amorphous SiO2 with 4.1 OH per nm², N atom (in C12H34N4Zr; bonded to H, 2 C and Zr) of reacted Zr(NEtMe)4 (turned into C12H34N4Zr (with H2 from the slab, on O)), coverage 0.69 per nm²
functional: HSE06 ΔSCF on r2SCAN+rVV10 geometries
remark: not checked against measurements; one small patch, and a learned potential made the glass; the surface is metastable, as it has a lower form; other products may be lower
N 1s core-electron binding energy shift ΔCEBE relative to N with 2 C and Zr as bonded neighbours in Zr(NEtMe)4 vapour: 3.48 eV

β-silicon nitride, C atom occupying a Si lattice site, charge 0, atom: N with 1 C at 1.52 Å and 2 Si at 1.76 to 1.77 Å, 1.5 Å from the defect
functional: PBEsol ΔSCF on r2SCAN geometries
remark: such values missed their lab check
N 1s binding energy shift with respect to the corresponding site in the pristine bulk: 0.54 eV
N 1s XPS chemical shift vs. the mean of all nitrogen sites in the defect-free crystal: 0.25 eV